Calculated properties

Calculations on the (10-10) surface of delta′-NbN (P63/mmc) (7.8 Å film) with r2SCAN+rVV10 yield a workfunction of 3.82 eV. Measurements on NbN (phase not stated) find a work function of 3.92 eV.

With DFT (PBEsol), we obtain for the (10-10) surface of hcp Pd (P63/mmc) (7.1 Å film) a workfunction of 5.42 eV. In the lab, Pd (Fm-3m) shows a work function of 4.98 eV (mean value over faces).

Calculations on a Sc₄InN₅(100) slab (C2/m) (18.4 Å thick film) with DFT (LDA) yield a workfunction of 3.67 eV.

With DFT (LDA), we obtain for a NbMn(010) slab (Cmmm) (8.9 Å thick film) a workfunction of 4.25 eV.

Calculations on a KNi₂Se₂(100) slab (I4/mmm) (7.8 Å thick film) with BLYP yield a workfunction of 3.55 eV.

With DFT (PBEsol), we obtain for a WMo₃N₂(100) slab (Imm2) (4.2 Å thick film) a workfunction of 3.96 eV.

Calculations on the (11-20) surface of NiPt (P-6m2) (5.4 Å film) with AM05 yield a workfunction of 4.77 eV.

With DFT (PBEsol), we obtain for a (100)-oriented film of Fe₂Co₄Ni (~10 Å thick, indexed on the ordered crystal's axes, outermost Co replaced by Ir) a workfunction of 5.34 eV.

Calculations on a (0001)-oriented film of In (thickness ≈ 14 Å) with DFT (PBEsol) yield a workfunction of 3.96 eV.

Calculations on an Ag(112̄0) slab (R3̄m) (8.6 Å thick film) with DFT (PBEsol) yield a workfunction of 4.27 eV. Experimentally, Ag (fcc, Fm-3m) has a work function of 4.3 eV.

With PBE+D3(BJ), we obtain for a NaLiO₄(110) slab (P2/m) (7.6 Å thick film) a workfunction of 4.84 eV.

Calculations on a MoN(112̄0) slab (P6₃/mmc) (7.1 Å thick film) with vdW-DF-cx yield a workfunction of 4.16 eV. When MoN (phase not stated) is measured, the work function is 5.33 eV (capacitor top electrode material).

Calculations on the (11-20) surface of ScVNO (R3m) (9.0 Å film) with DFT (PBE) (remark: doubtful) yield a workfunction of 2.17 eV.

With PBE+D3(BJ), we obtain for a sheet of PtNiSe2 (R3m) (4 layers) (remark: doubtful) a workfunction of 5.01 eV.

Calculations on a (001) film of Ag2CuAl2 (about 9 Å thick ({110} on the underlying tetragonal axes), with Au for the outermost Ag) with DFT (PBEsol) yield a workfunction of 4.56 eV.

Calculations on a TaNbCP(112̄0) slab (P6̄m2) (4.0 Å thick film) with DFT (PBE) yield a workfunction of 4.44 eV.

Calculations on the (100) surface of Zr6CN5 (C2/m) (4.9 Å film) with DFT (PBE) yield a workfunction of 2.85 eV.

Calculations on a (0001)-oriented film of Ti₃In (t ≈ 7 Å, outermost In atoms replaced with Hf) with DFT (PBEsol) yield a workfunction of 4.34 eV.

Calculations on a (100) film of Y3Ag2 (about 8 Å thick, with Li for the outermost Ag) with DFT (PBE) yield a workfunction of 3.21 eV.

Calculations on a Ni₂MnGa(100) slab (I4/mmm) (3.7 Å thick film) with DFT (PBEsol) yield a workfunction of 4.39 eV.

With DFT (PBE), we obtain for a PtPdGeSi(100) slab (Pmn2₁) (8.9 Å thick film) a workfunction of 4.59 eV.

Calculations on a LuAl₃(0001) slab (P6₃/mmc) (9.2 Å thick film) with DFT (PBEsol) yield a workfunction of 4.07 eV.

With DFT (LDA), we obtain for a L10 NiFe(101) slab (12.3 Å thick film) a workfunction of 5.04 eV.

Calculations on a sheet of VS2 (P-3m1) (4 layers) with PBE+D3(BJ) yield a workfunction of 5.52 eV.